HfZrO4 (Pc), (Y_Zr + Al_Zr) complex, polar orthorhombic phase, Hf and Zr in alternate (001) planes, charge -1, spin 1/2, about C1 symmetry, nucleus: Hf with 7 O at 2.06 to 2.32 Å, 3.58 Å from the atom with the most spin by HSE06 hybrid DFT (remark: this charge is never the stable one; the isotropic part lacks core polarization) -> principal ¹⁷⁷Hf hyperfine value (smallest in size) -3.88 MHz, principal ¹⁷⁷Hf hyperfine value (middle in size) -4.76 MHz, principal ¹⁷⁷Hf hyperfine value (largest in size) -4.87 MHz
monoclinic HfO2 (P2_1/c), substitutional technetium on the hafnium site, charge -1, spin 1, about C1 symmetry, nucleus: Hf with 7 O at 2.04 to 2.25 Å, 3.39 Å from the atom with the most spin by HSE06 hybrid DFT (remark: hardly checked against measurements for such a metal; the isotropic part lacks core polarization) -> principal ¹⁷⁷Hf hyperfine value (smallest in size) 5.02 MHz, principal ¹⁷⁷Hf hyperfine value (middle in size) 5.21 MHz, principal ¹⁷⁷Hf hyperfine value (largest in size) 5.90 MHz